YbSi2(11-20) grown on RbLuSe2(0001) / r2SCAN+rVV10 / shortest distance across 3.58 Å / interface dipole 2.38 eV
NbIr3(100) grown on Cu2CdSnS4(001) / r2SCAN+rVV10 / shortest distance across 2.39 Å / interface dipole -0.05 eV
interface of Al0.625In0.375P with Mg0.4375Cd0.5625S on Al0.9375Ga0.0625As(110) / HSE06 with spin–orbit coupling (remark: this method failed a lab check: barrier for electrons) / electron barrier from the first layer into the second -0.360 eV
interface of Al0.0625Ga0.9375As0.875P0.125 with GaAs on GaAs(001) / HSE06 with spin–orbit coupling / electron barrier from the first layer into the second -0.082 eV / hole barrier from the first layer into the second -0.071 eV / calculated first layer's gap 1.456 eV / calculated second layer's gap 1.304 eV
hexagonal GaN(11-20) on trigonal Si3N4(10-10) / r2SCAN+rVV10 with HSE06 band edges / valence offset (film less substrate) -0.47 eV / conduction offset (film less substrate) -3.42 eV; vs experiment: the interface of GaN with Si3N4: valence band offset = 0.6 eV (Si3N4's edge is the higher, MBE film, in situ XPS), conduction band offset = 2.5 eV (Si3N4's edge is the higher, MBE film, in situ XPS)
CoGa on ZnO(0001) / r2SCAN / interface energy 1.16 J/m²
Cd3Y on an amorphous Al2O3 substrate / r2SCAN (remark: a learned potential made the glass) / work function of the parted electrode 3.213 eV / unrelaxed work of separation 1.603 J/m²
interface of MgTe0.9375Se0.0625 with InSb on InSb(110) / HSE06 with spin–orbit coupling / hole barrier from the first layer into the second -1.504 eV / calculated first layer's gap 2.753 eV / calculated second layer's gap 0.077 eV
largely disordered AlCa on an amorphous ZrO2 substrate, with 2 O/nm² at the interface / r2SCAN (remark: a learned potential made the glass; this method failed its lab check) / effective work function 3.509 eV
YAlO3(001) grown on Au2O3(010) / r2SCAN+rVV10 / work of separation 2.50 J/m² / shortest distance across 1.99 Å / interface dipole -0.27 eV
ScAlCO(01-12) on NaH(100) / r2SCAN+rVV10 with HSE06 band edges / valence offset (film less substrate) 2.38 eV / conduction offset (film less substrate) -1.35 eV
ZnZr on an amorphous Al2O3 substrate / r2SCAN with HSE06 band edges (remark: a learned potential made the glass; doubtful) / hole barrier 4.601 eV
BaHBr(001) grown on Ba2PCl(10-14) / r2SCAN+rVV10 / work of separation 0.56 J/m² / shortest distance across 3.13 Å / interface dipole 1.06 eV
Cd(0001) on ZnWO4(010) (wolframite structure) / r2SCAN+rVV10 / spacing 2.66 Å
YF3(010) with an Ir(001) overlayer / r2SCAN+rVV10 / spacing 2.39 Å
MoN(11-20) grown on La4Ti3O12(0001) / r2SCAN+rVV10 (remark: this method failed a lab check: work of separation) / work of separation 2.35 J/m²